Simulation summary

Task: estimate the DFT (r2SCAN) result for Ba2 Cl2 P1 Tl1 (#187) ((0001) plane strained biaxially by +3%).
Answer: effective mass of electrons 0.42 m_0

Task: estimate the MACE-MPA-0 (machine-learned potential) result for HfZr3Co4 intermetallic (#47).
Answer: K_0 131 GPa

Q: What does r2SCAN+rVV10 give for calomel (mercurous chloride)?
A: The theoretical min. direct gap is 3.277 eV.

Task: estimate the DFT (r2SCAN) result for Cd6 Se5 Te1 (#164).
Answer: formation energy -0.59 eV atom⁻¹

Q: What does hybrid DFT (HSE06) give for the gold indium antimonide AuInSb (#107)?
A: The average volume per atom is 23.2 Å³ per atom.

Q: What does hybrid DFT (HSE06) give for the copper niobium vanadium telluride Cu6NbVTe8 (#115)?
A: The theoretical min. direct gap is 1.474 eV.

Q: What does PET-OMat-S (machine-learned potential) give for Cd5 Mg1 S2 Te4 (#156)?
A: The elastic stiffness constant C44 is 11.69 GPa, the isotropic Poisson ratio (VRH) is 0.344, the longitudinal acoustic velocity (polycrystalline average) is 3.375 km s⁻¹, the isotropic aggregate V_S is 1.644 km s⁻¹ and the Debye characteristic temperature from elastic data is 172.6 K.

Task: estimate the MACE-MPA-0+D3(BJ) (machine-learned potential) result for Al2 Mg1 S2 Se2 (#5).
Answer: isotropic shear modulus μ (Hill approximation) 21.80 GPa, VRH-averaged elastic modulus E 56.93 GPa, isotropic Poisson ratio (VRH) 0.306, longitudinal acoustic velocity (polycrystalline average) 4.984 km s⁻¹, isotropic aggregate V_S 2.636 km s⁻¹ and Debye characteristic temperature from elastic data 309.8 K

Q: What does DFT (r2SCAN) give for Y2Pt6Al (C2/m)?
A: The formation energy is -1.17 eV atom⁻¹.

Task: estimate the SevenNet-0 (machine-learned potential) result for Pb7 S1 Te6 (#12) ((001) plane strained biaxially by +0.5%).
Answer: average volume per atom 34.3 Å³ per atom

Task: estimate the vdW-DF result for Al1 As3 In3 N1 (#156) ((0001) plane strained biaxially by -1.2%).
Answer: average volume per atom 25.6 Å³ per atom

Q: What does hybrid DFT (HSE06) give for La2Au6Tl intermetallic (#164) (lattice fixed to that of La2Au6Al)?
A: The elastic stiffness constant C33 is 159.0 GPa, the elastic stiffness constant C44 is 40.97 GPa, the isotropic Poisson ratio (VRH) is 0.420, the longitudinal acoustic velocity (polycrystalline average) is 3.176 km s⁻¹, the isotropic aggregate V_S is 1.181 km s⁻¹ and the Debye characteristic temperature from elastic data is 143.0 K.